DFT results

unsupported (110) slab of rutile TiO2 (space group P42/mnm) containing 6 cation layers, no adsorbates / HSE06 on r²SCAN+rVV10 geometries (remark: not checked against measurements; these methods wrongly put other TiO2 phases below rutile) / energy relative to the bulk rutile (P42/mnm) phase 101.6 meV per cation